First-principles data

Formula & Symmetry & Theory & Remark & Formation energy from the elements [eV atom⁻¹] \\
\hline
MgCd$_{3}$Te$_{2}$S$_{2}$ & #42 & PBEsol & - & -0.63 \\
magnesium scandium tin oxide MgSc$_{2}$SnO$_{6}$ & #146 & r2SCAN+D3(BJ)-ATM & doubtful: it includes the strain energy of another functional's geometry & -3.09 \\
Cs$_{2}$ZnCl$_{3}$F$_{2}$ & #38 & r2SCAN+SOC & - & -1.97 \\
cesium silver thallium chloride CsAg$_{2}$TlCl$_{4}$ & #10 & LDA & doubtful: it relaxed to a cell whose proportions differ from the given one's by over 8% & -1.01 \\
indium gallium aluminum arsenide InGa$_{2}$Al$_{2}$As$_{5}$ & #44 & LDA & doubtful: it includes the strain energy of another functional's geometry & -0.36 \\
La-Y-Ni compound La$_{3}$YNi$_{4}$ & #8 & LDA & doubtful: it includes the strain energy of another functional's geometry & -0.23 \\
sodium lead selenide Na$_{2}$Pb$_{2}$Se$_{3}$ & #12 & PET-OMat-S (machine-learned potential) & - & -0.76 \\
Ca-Au-Cu compound Ca$_{2}$AuCu & #38 & LAK & doubtful: it includes the strain energy of another functional's geometry & -0.48 \\
Al$_{2}$VAsO$_{8}$ & #216 & PBEsol & - & -2.14 \\
Pt-Ni-Cu-Al compound Pt$_{2}$NiCuAl$_{2}$ & #160 & PET-OMat-S (machine-learned potential) & - & -0.42 \\
CdBe4S4Se & I-4m2 & r2SCAN & - & -1.04 \\
CsRb$_{3}$Br$_{3}$I & #38 & r2SCAN & - & -2.02 \\
magnesium manganese silicide MgMnSi & #129 & r2SCAN+D3(BJ) & not the ground state & -0.27 \\
lithium gold iodide Li$_{2}$AuI & #225 & WC & doubtful: it includes the strain energy of another functional's geometry & -0.59 \\
lithium palladium phosphide LiPdP & #216 & r2SCAN & - & -0.54 \\
La$_{3}$As$_{2}$Se & #71 & SevenNet-0 (machine-learned potential) & - & -1.77 \\
rhombohedral LaGaO3 & R-3c & LDA & - & -3.04 \\
zinc titanium nitride ZnTiN$_{2}$ & #156 & PBEsol & - & -0.95 \\
ordered W$_{0.75}$Mo$_{0.25}$C & #38 & PET-MAD-S 1.6 (machine-learned potential) & - & -0.21 \\
Pt$_{4}$BP & #123 & mBEEF & - & -0.29 \\
Hf-W compound HfW & #227 & RPA@r2SCAN & - & 0.18 \\
InGa3P2As2 & P3m1 & revTPSS & doubtful: it includes the strain energy of another functional's geometry & -0.25 \\
Mg$_{2}$Zn$_{2}$Se$_{3}$Te & #160 & PET-OMAD-S (machine-learned potential) & - & -0.86 \\
Ti-Nb-Al compound TiNb$_{2}$Al & #131 & r2SCAN & - & -0.24 \\
Fr$_{2}$RbBiH$_{3}$F$_{3}$ & #42 & LAK & doubtful: it includes the strain energy of another functional's geometry & -1.46 \\
titanium tungsten nitride Ti$_{2}$W$_{3}$N$_{5}$ & #187 & SCAN & - & -0.93 \\
cesium calcium magnesium arsenide Cs$_{2}$CaMgAs$_{2}$ & #115 & HSE06 & - & -0.85 \\
Ni-Zn-Ga compound NiZnGa & #74 & SOGGA & doubtful: it includes the strain energy of another functional's geometry & -0.28 \\
La2ZnGe & Fm-3m & PBEsol & - & -0.54 \\
yttrium scandium aluminum nitride YSc$_{3}$Al$_{2}$N$_{6}$ & #10 & SevenNet-0+D3(BJ) (machine-learned potential) & - & -1.67 \\
BiSb$_{5}$WO$_{12}$ & #1 & r2SCAN & - & -1.57 \\
Al$_{4}$BSb$_{5}$ & #160 & SevenNet-0 (machine-learned potential) & - & 0.03 \\